{"compound": "Ca4CdO5", "space_group": "C2/m", "system": "Na on Ca's site", "method": "r2SCAN, against HSE06's band edges", "remark": "with a trapped carrier that spread in a larger cell", "acceptor transition level relative to the valence band maximum [eV]": 0.53, "depth ΔE of the deepest defect level from the closer of Ec and Ev [eV]": 0.53}
{"compound": "KYMgCdSe2S2", "space_group": "R3m", "system": "P_S", "method": "r2SCAN, against HSE06's band edges", "acceptor transition level relative to the valence band maximum [eV]": 0.95, "depth ΔE of the deepest defect level from the closer of Ec and Ev [eV]": 0.95}